formula; symmetry; method; result
ScTaRh2; P4/mmm; r²SCAN; "bare Drude plasma energy 5.54 eV; smallest principal Drude plasma energy ħω_p 5.05 eV; lowest plasmon energy 12.48 eV; −ε1/ε2 at 633 nm 0.05; opaque-surface solar absorptance α_sol 40 %; visible transmittance T_vis at a film thickness of 10 nm 27 %"
Zn8CuPd2; No. 2; r²SCAN; "bare Drude plasma energy 7.47 eV; smallest principal Drude plasma energy ħω_p 6.86 eV; lowest plasmon energy 12.53 eV; −ε1/ε2 at 633 nm 0.70; opaque-surface solar absorptance α_sol 24 %; visible transmittance T_vis at a film thickness of 10 nm 26 %"
Mg3Rh2; I4/mmm; r²SCAN; "bare Drude plasma energy 5.63 eV; smallest principal Drude plasma energy ħω_p 5.57 eV; lowest plasmon energy 14.63 eV; −ε1/ε2 at 633 nm 0.40; opaque-surface solar absorptance α_sol 38 %; visible transmittance T_vis at a film thickness of 10 nm 33 %"
PdSr3As4; No. 71; r2SCAN+rVV10; "bare Drude plasma energy 1.68 eV; smallest principal Drude plasma energy ħω_p 1.00 eV; lowest plasmon energy 12.92 eV; opaque-surface solar absorptance α_sol 67 %; visible transmittance T_vis at a film thickness of 10 nm 46 %; energy width ΔE of the hyperbolic window 0.03 eV"